Calculated properties

Calculations on a C atom (bonded to 3 H and Si; C-Si 1.88 Å; one of 2 alike) of intact adsorbed trimethyl(pyrrolidino)silane on am-Al2O3 with a surface OH concentration of 7.2 per nm² (coverage 0.90 per nm²) with PBEsol ΔSCF on r2SCAN+rVV10 geometries (remark: its lab check passed, but had no case like this; one small patch, and a learned potential made the glass; the surface is metastable, as it has a lower form; a bond of the surface opens) yield a C 1s core ionization energy (relative to the vacuum level of the surface with no adsorbate, calibrated using one experimental peak) of 290.09 eV. Calculations on a C atom (in C2H5Zn; bonded to 2 H, C and Zn) of reacted ZnEt2 (split into C2H5Zn (on Mo) and C2H5 (on Mo)) on Mo(110), with half a layer of O in threefold hollows (2×1) (coverage 0.89 per nm²) with r2SCAN ΔSCF on r2SCAN+rVV10 geometries (remark: its lab check passed, but had no case like this; other products may be lower) yield a C 1s binding energy (referenced to the Fermi level, calibrated to one measured line) of 283.11 eV. With RPBE ΔSCF on r2SCAN+rVV10 geometries, we obtain for a C atom (in C4H10Ga; bonded to 3 H and C; C-C 1.53 Å) of reacted GaEt3 (split into C4H10Ga (on W) and C2H5 (on W)) on uncovered (110) face of tungsten (coverage 0.88 per nm²) (remark: its lab check passed, but had no case like this; other products may be lower; a charge-transfer final state, so the main line may lie higher) a C 1s binding energy (referenced to the Fermi level, calibrated to one measured line) of 284.71 eV. Calculations on a C atom (in C16H42N4Zr; bonded to 3 H and C; one of 8 alike) of reacted Zr(NEt2)4 (turned into C16H42N4Zr (with H2 from the slab, on O)) on SiO2(101) (α-cristobalite, single SiOH: 4.9 nm⁻²) (coverage 0.61 per nm²) with PBEsol ΔSCF on r2SCAN+rVV10 geometries (remark: its lab check passed, but had no case like this; other products may be lower) yield a C 1s core ionization energy (relative to the vacuum level of the surface with no adsorbate, calibrated using one experimental peak) of 290.66 eV. Calculations on a C atom (bonded to 3 H and C) of intact adsorbed EtSH on hydroxylated monoclinic ZrO2(-111), with 4.5 bridging OH per nm² (coverage 0.75 per nm²) with r2SCAN ΔSCF on r2SCAN+rVV10 geometries (remark: its lab check passed, but had no case like this; at best metastable, as a reacted form is lower) yield a C 1s core ionization energy (relative to the vacuum level of the surface with no adsorbate, calibrated using one experimental peak) of 290.08 eV. With PBEsol ΔSCF on r2SCAN+rVV10 geometries, we obtain for a C atom (in C5CrO5; bonded to Cr, and to 2 Ni and 2 Al of the surface) of reacted Cr(CO)6 (split into C5CrO5 (on Al and Ni) and CO (on Ni)) on bare, unpassivated (110) NiAl (coverage 1.08 per nm²) (remark: its lab check passed, but had no case like this; other products may be lower) a C 1s binding energy (referenced to the Fermi level, calibrated to one measured line) of 283.10 eV. Calculations on a C atom (bonded to 3 H and Zn) of intact adsorbed ZnMe2 on clean (010) face of orthorhombic NiSi (Pnma, shortest axis b) (coverage 0.89 per nm²) with RPBE ΔSCF on r2SCAN+rVV10 geometries (remark: its lab check passed, but had no case like this; the thin slab distorts; the surface is metastable, as it has a lower form; at best metastable, as a reacted form is lower) yield a C 1s binding energy (referenced to the Fermi level, calibrated to one measured line) of 282.81 eV. Calculations on a C atom (bonded to 3 H and Al; one of 3 alike) of intact adsorbed AlMe3 on Si(100)-(2×1):H,OH with one of each on every dimer and all OH along the same edge of the row (coverage 0.85 per nm²) with r2SCAN ΔSCF on r2SCAN+rVV10 geometries (remark: its lab check passed, but had no case like this; at best metastable, as a reacted form is lower) yield a C 1s core ionization energy (relative to the vacuum level of the surface with no adsorbate, calibrated using one experimental peak) of 287.17 eV. With RPBE ΔSCF on r2SCAN+rVV10 geometries, we obtain for a C atom (bonded to O and Co, and to Ir of the surface) of intact adsorbed CoCp(CO)2 on O-covered Ir(111) (0.25 ML, fcc sites, 2×2) (coverage 0.98 per nm²) (remark: its lab check passed, but had no case like this; partly dissociated, with a bond stretched by over 18%; at best metastable, as a reacted form is lower; a bond of the surface opens) a C 1s binding energy (referenced to the Fermi level, calibrated to one measured line) of 285.59 eV. Calculations on a C atom (bonded to 3 H and C; C-C 1.54 Å) of intact adsorbed GaEt3 on pristine surface of amorphous InGaZnO4 (coverage 0.86 per nm²) with HSE06 ΔSCF on r2SCAN+rVV10 geometries (remark: its lab check passed, but had no case like this; one small patch, and a learned potential made the glass; partly dissociated, with a bond stretched by over 18%; at best metastable, as a reacted form is lower) yield a C 1s core ionization energy (relative to the vacuum level of the surface with no adsorbate, calibrated using one experimental peak) of 291.02 eV. Calculations on a C atom (in C5H7O2; bonded to O and 2 C; one of 2 alike) of reacted acetylacetone (enol) (split into C5H7O2 (on Hf) and H (on O)) on bare monoclinic HfO2(001) (coverage 0.95 per nm²) with HSE06 ΔSCF on r2SCAN+rVV10 geometries (remark: its lab check passed, but had no case like this; the surface is metastable, as it has a lower form; other products may be lower; less sure, as electrons probably drifted into a level that the hole pulls down) yield a C 1s core ionization energy (relative to the vacuum level of the surface with no adsorbate, calibrated using one experimental peak) of 293.40 eV. Calculations on a C atom (bonded to H and 2 C; C-C 1.39 Å; the higher in binding energy of 2 such; one of 2 alike) of gaseous aniline (isolated molecule) with PBEsol ΔSCF on r2SCAN+rVV10 geometries yield a C 1s core ionization energy (vacuum-level reference, calibrated using one measured peak) of 290.14 eV and a C 1s BE shift from C with 4 bonded H neighbors in CH4 vapor of -0.70 eV. With r2SCAN ΔSCF on r2SCAN+rVV10 geometries, we obtain for a C atom (bonded to 3 H and C; one of 2 alike) of gaseous isobutene (isolated molecule) a C 1s core ionization energy (vacuum-level reference, calibrated using one measured peak) of 290.70 eV, a C 1s BE shift from C with 4 bonded H neighbors in CH4 vapor of -0.14 eV, an initial-state contribution to the C 1s core-level shift relative to C bonded to 4 H in gas-phase CH4 of 0.40 eV and a C 1s BE shift due to final-state effects, referenced to C with 4 bonded H neighbors in CH4 vapor of -0.54 eV. With PBEsol ΔSCF on r2SCAN+rVV10 geometries, we obtain for a C atom (in C3H9Si; bonded to 3 H and Si; one of 3 alike) of reacted SiHMe3 (split into C3H9Si (on O) and H (on Ru)) on O-precovered Ru(0001) (0.25 ML, hcp sites, 2×2) (coverage 0.99 per nm²) (remark: its lab check passed, but had no case like this; other products may be lower; the hole is probably overscreened in this small cell) a C 1s binding energy (referenced to the Fermi level, calibrated to one measured line) of 284.10 eV. Calculations on a C atom (in C4H4S; bonded to H and C, and to Al and 2 Ru of the surface) of reacted thiophene (rearranged) on bare, unpassivated (110) RuAl (coverage 1.00 per nm²) with r2SCAN ΔSCF on r2SCAN+rVV10 geometries (remark: its lab check passed, but had no case like this; other products may be lower) yield a C 1s binding energy (referenced to the Fermi level, calibrated to one measured line) of 283.59 eV. With r2SCAN ΔSCF on r2SCAN+rVV10 geometries, we obtain for a C atom (bonded to 2 H and 2 C; C-C 1.52 Å) of gaseous butanal (isolated molecule) a C 1s core ionization energy (vacuum-level reference, calibrated using one measured peak) of 290.87 eV, a C 1s BE shift from C with 4 bonded H neighbors in CH4 vapor of 0.03 eV, an initial-state contribution to the C 1s core-level shift relative to C bonded to 4 H in gas-phase CH4 of 0.70 eV and a C 1s BE shift due to final-state effects, referenced to C with 4 bonded H neighbors in CH4 vapor of -0.67 eV.